At the r²SCAN level, an O atom (bonded to 2 In, 1 Ga and 1 Zn; to 3 In and 1 Zn without the defect; 3.08 Å from the defect) at interstitial H (charge -1; as a hydroxyl; nearest metals Zn at 2.4 Å, Ga at 2.7 Å, In at 2.8 Å, In at 2.9 Å and Zn at 3.3 Å) in InGaZnO$_{4}$ in the amorphous phase (remark: such values missed their lab check; a learned potential made the glass; metals trap two of the electrons, and in HSE06 such forms are almost never as stable as charge +1; includes a lasting rearrangement of the glass) shows a nuclear quadrupole coupling constant C_Q of ¹⁷O of 4.46 MHz and an electric field gradient asymmetry parameter of 0.16.
At the r²SCAN level, an O atom (bonded to 3 Ga; 3.54 Å from the defect) (the higher in coupling of 2 such) at interstitial H (charge +1; as a hydroxyl; nearest metals Ga at 2.4 Å, Ga at 2.5 Å, Ga at 2.8 Å, Ga at 3.3 Å and Ga at 3.3 Å) in Ga$_{2}$O$_{3}$ in the amorphous phase (remark: such values missed their lab check; a learned potential made the glass; includes a lasting rearrangement of the glass) shows a nuclear quadrupole coupling constant C_Q of ¹⁷O of 5.85 MHz and an electric field gradient asymmetry parameter of 0.65.